Computed values

compound, symmetry, functional, remark, result
V2Rh5Ir, Amm2, r²SCAN, "metallic, and in good metals electrons carry most of the heat", bulk/shear modulus ratio 1.95; longitudinal acoustic velocity 6.27 km/s; transverse speed of sound 3.46 km/s; mean sound speed 3.86 km/s; Debye temperature TD 482 K; minimal lattice thermal conductivity (k_min) 1.3 W m-1 K-1
Na₂Ag₂CdCl₆, C2/m, r²SCAN, -, energy offset between the first and second valence bands 0.02 eV